DFT results

crystal & space group & method & result \\
\hline
LiAuF$_{6}$ (lithium hexafluoroaurate) & R$\bar{3}$ & r2SCAN+rVV10 & density 5.69 g/cm3; energy relative to competing phases -128 meV atom⁻¹; cohesive energy 3.01 eV/atom \\
Na2CaBr4 & Cmmm & PBE & net spin moment 0.0 μB/atom \\